DFT results

triclinic lithium indium titanium chloride LiIn2TiCl6 (space group #2) by r2SCAN+U => mean Bader atomic volume of lithium 3.8 Å³, mean Bader atomic volume of indium 29.4 Å³, mean Bader atomic volume of titanium 9.5 Å³, mean Bader atomic volume of chlorine 28.9 Å³
Hf4NS5 (space group C2/m) by r2SCAN => optical dielectric constant (real part, 633 nm) 13, imaginary permittivity ε″ at 633 nm 20
ErMnO3 (space group Pnma) by r2SCAN+U => C44 79.0 GPa, C55 82.8 GPa, C66 103 GPa
orthorhombic lithium ruthenium oxide LiRuO2 (space group #58) by r2SCAN => density of states at the Fermi energy 0.39 per eV per atom
trigonal ZrFeSbO6 (space group #149) by r2SCAN+U => net magnetization 0.00 μB/atom
orthorhombic CmSi3N5 (space group #19) by HSE06 => calculated E_gap 4.85 eV
KCaAsCl6 (space group P312) by r2SCAN+rVV10 => mean energy of the filled chlorine 3p states measured from the valence band edge -1.80 eV
orthorhombic ordered Ta0.5Nb0.5Mo2 (space group #65) by r2SCAN => mean Bader atomic volume of tantalum 15.7 Å³, mean Bader atomic volume of niobium 14.6 Å³, mean Bader atomic volume of molybdenum 16.9 Å³